Calculated properties

HfO2 in Pca21, W on Hf's site, charge 0, spin 1, about C1 symmetry, nucleus: Hf with 7 O at 2.03 to 2.25 Å, 3.48 Å from the atom with the most spin; PBEsol on HSE06 geometries (remark: hardly checked against measurements for such a metal; the electron may be partly the host's own; the isotropic part lacks core polarization); isotropic ¹⁷⁷Hf hyperfine coupling a 8.19 MHz; axial ¹⁷⁷Hf hyperfine coupling b (A∥ = a + 2b) 0.36 MHz